formula & space group & theory & result \\
\hline
Sc$_4$N (scandium nitride) & Cmce & PBEsol & formation energy -0.73 eV per atom \\
Pb$_2$ZrHfO$_6$ (lead zirconium hafnium oxide) & P4mm & r2SCAN & formation energy -2.83 eV per atom \\
V$_3$MoN$_2$ (vanadium molybdenum nitride) & P3m1 & PBEsol & density of states within about 0.2 eV of the Fermi energy 0.583 states/eV per atom; Hill-averaged shear modulus G$_H$ 135.1 GPa; Young's modulus (Voigt–Reuss–Hill average) 345.8 GPa; C11 467.0 GPa; C12 107.3 GPa; C13 191.6 GPa \\
Pt$_4$Ag$_3$Sn intermetallic & I4/mmm & PBEsol & compression modulus 189 GPa \\